PBEsol ΔSCF on r²SCAN geometries predicts that the (O(N)–V(B)) defect complex in boron nitride (F-43m) (charge -2, atom: B with 1 O at 1.52 Å and 3 N at 1.55 to 1.57 Å, 1.5 Å from the defect) (remark: such values missed their lab check, which had only other elements) has a B 1s core-level shift relative to the perfect crystal of -0.33 eV.